- perovskite PbTiO3, (111) film at +2% biaxial strain, space group Cm, pseudocubic axes a ≤ b ≤ c: PBEsol (remark: the same calculation in PBEsol on the r2SCAN+rVV10 structure missed its lab check) optical permittivity along a 7.29, optical permittivity along b 7.29, optical permittivity along c 7.02
- amorphous GeS2, reaction S-S + H2O → S-OH + H-S of one molecule with one S-S bond, at one 2.06 Å bond picked as typical, with the attacked S bonded to 1 S and 1 Ge, and the leaving S to 1 S and 1 Ge at an angle of 102° to the bond, with the molecule beside it, before it reacts: r2SCAN+rVV10 (remark: a learned potential made the glass) distance from the attacked S to the leaving S 2.05 Å, distance from the attacked S to the molecule's O 3.15 Å, distance from the molecule's O to the transferred H 0.97 Å, distance from the leaving S to the transferred H 3.66 Å
- clean Al(111) surface, surface Al atom (bonded to 9 Al, and to O of the adsorbate; 0.2 Å above the adsorbate-free surface's top heavy atom; one of 2 alike) beside intact adsorbed hexafluoroacetylacetone (enol), θ = 0.91 nm⁻²: RPBE ΔSCF on r2SCAN+rVV10 geometries (remark: its lab check passed, but had no case like this) core-level Al 2p3/2 binding energy (from the Fermi level, calibrated to one measured line) 72.98 eV, core-level Al 2p3/2 binding-energy shift (relative to the substrate's own line) 0.34 eV
- bare Ag(111), ordered monolayer of the thiol C11H22S (R-SH → RS* + ½ H2, R = undec-10-enyl), 3.97 molecules per nm², 2 per cell: BEEF-vdW on rev-vdW-DF2 geometries (remark: not checked against measurements) work function of the uncoated surface 4.67 eV
- wurtzite AlN [P63mc], Ge on Al's site next to Si on Al's site, charge -1, spin 1/2, about Cs symmetry, nucleus: Al with 4 N at 1.87 to 1.90 Å, 5.12 Å from the atom with the most spin, mean of 2 alike: HSE06 (remark: this charge is never the stable one) quadrupole coupling eQVzz/h of ²⁷Al 2.13 MHz, field-gradient asymmetry η 0.83, net spin on the atom (in its Voronoi cell) 0.006 electrons, net s spin on the atom (in its PAW sphere) 0.002 electrons, net p spin on the atom (in its PAW sphere) 0.002 electrons, net d spin on the atom (in its PAW sphere) 0.001 electrons
- monoclinic-phase HfO2(001) capacitor with Ti3AlC(001) electrodes, O atom (bonded to 3 Hf at 2.01 to 2.12 Å; 2.6 Å from the defect's centre; 3.5 Å into the monoclinic HfO2(001) from the electrode's outer plane) at interstitial O (1.9 Å into the monoclinic HfO2(001) from the electrode's outer plane) in a stack: PBEsol ΔSCF on r2SCAN geometries (remark: atoms' shifts narrowly missed their lab check; one small model of the interface; the stack's own moments are left out; the shift's zero is unsure by a few tenths of an eV) core-level O 1s binding-energy shift (relative to the mean line 3 to 5.5 Å from the metal in the monoclinic HfO2(001) without the defect) -0.43 eV, initial-state part of the O 1s shift (relative to the mean line 3 to 5.5 Å from the metal in the monoclinic HfO2(001) without the defect) -0.39 eV, final-state (screening) part of the O 1s shift (relative to the mean line 3 to 5.5 Å from the metal in the monoclinic HfO2(001) without the defect) -0.04 eV
- gaseous IrO2I2, name: diiododioxoiridium: G0W0@ωB97X-D3(BJ)//ωB97X-D3(BJ) (remark: not checked against measurements) binding energy of occupied level 7 (counted from the highest, with levels of like energy grouped) 11.7 eV, binding energy of occupied level 8 (counted from the highest, with levels of like energy grouped) 12.1 eV, binding energy of occupied level 9 (counted from the highest, with levels of like energy grouped) 12.2 eV, binding energy of occupied level 10 (counted from the highest, with levels of like energy grouped) 12.6 eV, binding energy of occupied level 11 (counted from the highest, with levels of like energy grouped) 12.6 eV, binding energy of occupied level 12 (counted from the highest, with levels of like energy grouped) 13.2 eV
- IrF6(ads) → IrF5(ads) + F(ads) on Si-terminated IrSi(011), axes b < a < c, at an Ir precoverage of 19.1 nm⁻², in-plane cell area 1.57 nm²: optB88-vdW//rev-vdW-DF2 (remark: the same calculation in rev-vdW-DF2 missed its lab check on clean surfaces' barriers; the surface itself rearranges; it binds differently on the clean surface; the clean surface's value is doubtful) energy of the transition state less that on the clean surface, both relative to the gas 1.90 eV
- diffusion of the interstitial C along the coincidence interface of tetragonal MoSi2(110) with Ta-terminated WC-type TaN(0001), periodic interface cell with 4:9 surface cells, 0.1° between the lattices, TaN strain 2.8% × 2.5%: PBEsol (remark: the same calculation in r2SCAN missed its lab check; an idealized interface) migration barrier (along [-111]) 1.91 eV, migration barrier (in the plane, perpendicular to [-111]) 2.10 eV, migration barrier in the easiest direction minus the bulk's 1.51 eV, migration barrier in the easiest direction minus the bulk's, plus the segregation energy -2.43 eV
- Co(acac)3 adsorbed on Si-terminated CoSi2(111) precovered with 4.0 CH3 per nm², 1.49 nm² cell, acac: acetylacetonate: r2SCAN+rVV10//rev-vdW-DF2 (remark: the same calculation in rev-vdW-DF2 missed its lab check on clean surfaces) adsorption energy (negative if bound) -0.83 eV
- the reaction AlH(hfac)* → AlH* + hfac* on Al/Cu-terminated θ-CuAl2(101), hfac: hexafluoroacetylacetonate: harmonic transition-state theory on RPBE//rev-vdW-DF2 (remark: the surface itself rearranges; the saddle has no imaginary mode on a rigid slab) log10 of the backward rate constant in s⁻¹ (300 °C, per site at unit coverages) 11.3
- surface step AlH3F* + RuF4* → RuHF4* + AlH2F* on the Al/Ru-terminated (110) face of RuAl: harmonic transition-state theory on rev-vdW-DF2 (remark: this method missed its lab check on barriers; the path may rise further; only an estimate, as no saddle converged; further bonds break past the saddle) log10 of the forward rate constant in s⁻¹ (200 °C, per site at unit coverages) 9.8, log10 of the forward rate constant in s⁻¹ (300 °C, per site at unit coverages) 10.4, log10 of the forward rate constant in s⁻¹ (400 °C, per site at unit coverages) 10.8, log10 of the backward rate constant in s⁻¹ (300 °C, per site at unit coverages) 7.7
- a bilayer of GaSe-type GaInS2 (S-Ga-In-S from the bottom) on PtSe2 in AbC BccB stacking, sites lettered from the bottom, anions in capitals, strained to a common lattice: rev-vdW-DF2 with spin-orbit coupling (remark: not checked against measurements) valence band maximum relative to the vacuum above (at 0.24 of the way from Γ to K) -5.993 eV, share of the valence band maximum on layer 1 from the bottom 84 %, share of the valence band maximum on layer 2 from the bottom 16 %, conduction band minimum relative to the vacuum above (at 0.48 of the way from Γ to M) -4.853 eV, share of the conduction band minimum on layer 1 from the bottom 94 %, share of the conduction band minimum on layer 2 from the bottom 6 %
- Ag substituted for one Ta atom 0.9 Å beneath the N-terminated (10-11) surface of ε-TaN: RPBE on rescaled rev-vdW-DF2 geometries (remark: the same calculation in rev-vdW-DF2 missed its lab check on pure metals; a host atom moved far off its site) substitution energy (Ag taken from solid Ag, Ta returned to solid Ta) 2.40 eV, segregation energy (from the like site 3.3 Å deep, negative if this site is favored) -2.21 eV
- interstitial Sb in amorphous Ti38B25N37, seeded in the largest open-volume sites and relaxed, site-averaged: PBEsol on r2SCAN geometries (remark: the same calculation in r2SCAN missed its lab check; a learned potential made the glass; some hops don't start from their lowest state; single hops understate the barrier to diffusion) barrier of the easiest single hop 1.60 eV, solution energy at the easiest hop's saddle (against bulk Sb) 3.19 eV
- SiO2-on-Si3N4 structure, N atom (bonded to 4 Si at 1.84 to 2.01 Å; 4.4 Å from the defect's centre; 5.3 Å into the amorphous Si3N4 from the other interface) at an N vacancy (charge +1; 6.2 Å into the amorphous Si3N4 from the interface) in a stack: HSE06 ΔSCF (remark: atoms' shifts narrowly missed their lab check; one small model of the interface) core-level N 1s binding-energy shift (relative to the mean line inside the amorphous Si3N4 without the defect) 1.99 eV
- an O vacancy near the interface of nitrided SiO2 on 4H-SiC(11-20), 0.6 Å into the amorphous SiO2 from interface 1, at a site bonded to 2 Si: HSE06 (remark: one site in one model; one charge is only metastable; the defect moves or rebonds away from this site; this method missed its lab check; includes rebonding) vertical level above valence band of 4H-SiC (charge -2 to -1) 2.54 eV, relaxation energy after the vertical transition (charge -2 to -1) 0.82 eV, mass-weighted displacement ΔQ between the charge states (-1/-2) 11.5 amu^½ Å
- bare Ir(111) surface, ordered monolayer of the phosphonic acid C6H7O3P (R-PO(OH)2 → RPO3H* + ½ H2, R = phenyl), 2-molecule cell, 3.93 molecules/nm²: optB88-vdW on rev-vdW-DF2 geometries (remark: not checked against measurements; noisy by about 0.05 eV) work function of the uncoated surface 5.78 eV
- wurtzite GaN [P63mc, No. 186], pair made of a B-on-Ga substitution and a Cd-on-Ga substitution (B(Ga)–Cd(Ga)), charge 0, spin 1/2, about C1 symmetry, nucleus: Ga with 4 N at 1.93 to 2.03 Å, 2.03 Å from the atom with the most spin: DD-PBE0 on HSE06 geometries quadrupole coupling eQVzz/h of ⁶⁹Ga 21.5 MHz, net spin on the atom (in its Voronoi cell) -0.006 electrons
- gaseous MnCp(CO)(SMe2)⁻, quartet, in loosely held pieces, anion of: carbonyl(cyclopentadienyl)(dimethyl sulfide)manganese: r2SCAN-D4//ωB97X-D3(BJ) (remark: a ground state's spin is unsure) electronic energy of the doublet relative to the quartet -0.16 eV
- amorphous In-Zn oxide (In:Zn = 1:5), O atom (bonded to 5 Zn; to 4 Zn without the defect; 2.70 Å from the defect) at an O vacancy (charge 0; the missing O was bonded to 4 Zn; nearest metals Zn at 1.6 Å, Zn at 1.8 Å, Zn at 1.8 Å, Zn at 2.2 Å and Zn at 2.7 Å): LAK on r2SCAN geometries (remark: such values missed their lab check; a learned potential made the glass; it may ionize in a larger cell) quadrupole coupling C_Q of ¹⁷O 2.99 MHz
- α-quartz SiO2(0001) with 9.7 geminal silanols per nm² after addition of 4.2 HCl per nm², recoil ejection of HCl from the surface, single-trajectory MD, 0.381 eV outward-normal recoil of the intact HCl, which has no covalent bonds to the surface and its H 0.93 Å below the highest atom, 1.44 nm² cell, 0 K: r2SCAN molecular dynamics (remark: may be off, as the trajectory didn't conserve energy well) magnetic moment within the HCl's atomic spheres (at 35.8 fs) 0.00 μB, magnetic moment within the HCl's atomic spheres (at 74.8 fs) 0.00 μB, magnetic moment within the HCl's atomic spheres (at 113.8 fs) 0.00 μB, magnetic moment within the HCl's atomic spheres (at 157.3 fs) 0.00 μB, magnetic moment within the HCl's atomic spheres (at 203.8 fs) 0.00 μB, magnetic moment within the HCl's atomic spheres (at 254.8 fs) 0.00 μB
- the aqueous cleavage of the Si-O bond of SiF3-OSi(OH)3 (a cluster model of SiO2) by H3PO4, 6 further explicit waters, etchant at 1 mol/L, associative path: LC-ωPBE-D3(BJ)/SMD//B3LYP-D4 (remark: this method missed its lab check) Gibbs energy of the reactant complex relative to the separated reactants (25 °C) 19.5 kJ/mol, Gibbs energy of the first intermediate relative to the separated reactants (adduct, 25 °C) 10.9 kJ/mol, Gibbs energy of the second transition state relative to the separated reactants (Si-O forms, 25 °C) 24.3 kJ/mol, Gibbs energy of the second intermediate relative to the separated reactants (adduct, 25 °C) 4.9 kJ/mol, Gibbs energy of the third transition state relative to the separated reactants (H transfer, 25 °C) 23.2 kJ/mol, Gibbs energy of the third intermediate relative to the separated reactants (adduct, 25 °C) 16.7 kJ/mol
- thermal ALD of MoSi2 on Si-terminated hexagonal MoSi2(10-11) from Mo(C6H6)2, then SiH4, doses: 10 Pa for 2 s then 100 Pa for 10 s, with 5 s purges: a mean-field microkinetic model on rev-vdW-DF2 (worse than guessing on published processes) (remark: this model missed its lab check; the model has no sink for the precursor's carbon, so any that stays limits growth; no growth of MoSi2, with solid SiC favoured; that may be false, as this functional puts deposition too far uphill; the lack of growth may be false, as a ligand can't leave in the model) net Mo growth per cycle (200 °C) 0.00 atoms/nm², net Si growth per cycle (200 °C) 0.00 atoms/nm²
- polar orthorhombic Hf0.25Zr0.75O2 (space group 29) with a cation-site Si fraction of 3.12%, zero stress, one Zr24Hf7SiO64 special quasirandom structure (SQS): r2SCAN+rVV10 (remark: not checked against measurements) mean optical permittivity 4.94
- monoclinic HfO2 [P21/c], Si on Hf's site, charge -2: PBEsol (partly with r2SCAN force constants) + T-matrix (remark: not checked against measurements; the defect's scattering is probably a little low; a charged defect's resonance can depend on the cell's size; the host's anharmonic force constants fit less well than usual) lowest resonant phonon-scattering frequency (sharp or broad, from the scattering phase shifts) 4.3 THz
- Si-I, pair made of a substitutional B dopant and interstitial Ni (B(Si)–Ni(i)), charge 0, spin 1/2, about Cs symmetry, nucleus: Si with 4 Si at 2.36 to 2.38 Å, 2.93 Å from the atom with the most spin, mean of 2 alike: HSE06 (remark: the isotropic part lacks core polarization) principal ²⁹Si hyperfine value (smallest in size) -3.89 MHz, principal ²⁹Si hyperfine value (middle in size) -4.73 MHz, principal ²⁹Si hyperfine value (largest in size) -8.56 MHz
- o-Hf0.5Zr0.5O2(100) on a-Al2O3, Hf atom (bonded to 6 O at 2.07 to 2.32 Å; 2.1 Å from the defect's centre; 1.1 Å into the orthorhombic Hf0.5Zr0.5O2 from the interface) at an O vacancy (charge 0; at the interface) in a stack: PBEsol ΔSCF on HSE06 geometries (remark: atoms' shifts narrowly missed their lab check; one small model of the interface; the alloy is an ordered stand-in; the frozen core made Hf's shifts 21% too large in test molecules) core-level Hf 4f binding-energy shift (relative to the same atom without the defect) -0.73 eV, initial-state part of the Hf 4f shift (relative to the same atom without the defect) -0.23 eV, final-state (screening) part of the Hf 4f shift (relative to the same atom without the defect) -0.50 eV
- glassy Si4O5N2, reaction Si-O + HCl → Si-Cl + H-O of one molecule with one Si-O bond, attack at Si bearing 3 O and 1 N, leaving O 2-fold coordinated by Si with a 94° bond angle, one 1.64 Å bond chosen for low TS and product energies: r2SCAN+rVV10 (remark: barely checked against measurements; a learned potential made the glass; probably about 0.2 eV too low, to judge by coupled cluster on molecules) transition-state energy (relative to the free gas and the empty glass) 0.03 eV, activation barrier (from the molecule's lowest state beside the bond) 0.52 eV
- antimony-doped GeO2 in the rutile (P42/mnm) structure (Sb on 4.17% of Ge sites, 1.5×10²¹ Sb atoms per cm³), periodically doped with neutral impurities, r2SCAN cell parameters from before doping, excluding SOC: LAK on r2SCAN geometries (remark: the same calculation in HSE06 missed its lab check) optical effective mass of the electrons 0.480 m_e, unscreened plasma energy 2.07 eV
- Ge(C6H4NO2)(OH)4⁻ (aq), octahedral, singlet, ligand bound by 1 carboxyl O and 1 ring N; ligand, in any protonation state: picolinate: ωB97M-V/SMD//B3LYP-D4 with no outer waters intrinsic atomic orbital charge on Ge 1.65 e, intrinsic atomic orbital charge on the picolinate ligand -0.44 e, mean intrinsic atomic orbital charge per hydroxide ligand -0.55 e, intrinsic atomic orbital charge on the most positive H 0.386 e
- aqueous [Ba(C4H4O6)(OH)(H2O)5]⁻, distorted dodecahedral, singlet, ligand bound by 2 carboxyl O, protonated at alcohol O ×2; ligand, in any protonation state: L-tartrate: ωB97M-V/SMD//B3LYP-D4 with no outer waters lowest Wiberg bond order from Ba to the ligand's carboxyl O 0.04, highest Wiberg bond order from Ba to the ligand's carboxyl O 0.05, Wiberg bond order from Ba to hydroxide 0.06, highest Wiberg bond order from Ba to water 0.04